{"formula": "a-Ga-Zn-O (cation ratio Ga:Zn = 2:1)", "case": "Ga atom (bonded to 4 O; 2.68 Å from the defect) at interstitial H (charge +1; as a hydroxyl; nearest metals Ga at 2.4 Å, Zn at 2.5 Å, Zn at 2.6 Å, Ga at 2.7 Å and Ga at 3.0 Å)", "xc": "r2SCAN", "remark": "such values missed their lab check; a learned potential made the glass; includes a lasting rearrangement of the glass", "NQCC C_Q for Ga-71 [MHz]": 19.2, "EFG asymmetry parameter η": 0.08}